Calculated properties

| Crystal | Space group | Case | Theory | Remark | Isotropic hfcc a(³¹P) [MHz] | b(³¹P) (A∥ = a + 2b) [MHz] |
|---|---|---|---|---|---|---|
| zincblende GaP | - | phosphorus antisite on the gallium site, charge -1, spin 1/2, about C3v symmetry, nucleus: P with 1 P at 2.29 Å and 3 Ga at 2.35 to 2.36 Å, 2.29 Å from the atom with the most spin, mean of 3 alike | HSE06 | the isotropic part lacks core polarization | 211 | 39.5 |
| zincblende InP | F4̄3m | defect pair of a hydrogen interstitial defect and a substitutional nitrogen impurity at the phosphorus site, charge 0, spin 1/2, about C3v symmetry, nucleus: P with 4 In at 2.56 to 2.59 Å, 4.92 Å from the atom with the most spin, mean of 6 alike | PBEsol on HSE06 geometries | the isotropic part lacks core polarization; in a test radical the isotropic part was over 25% off the all-electron value | 10.0 | 2.04 |
| 4H-SiC | P6₃mc | defect pair of a substitutional vanadium impurity at the silicon site and a substitutional phosphorus impurity at the carbon site, 4H polytype, charge 0, spin 1, on the quasi-cubic site of C and the quasi-cubic site of Si, about C3v symmetry, nucleus: P with 3 Si at 2.15 to 2.16 Å and 1 V at 2.28 Å, part of the defect, 2.28 Å from the atom with the most spin | HSE06 | the isotropic part lacks core polarization | -73.6 | -0.54 |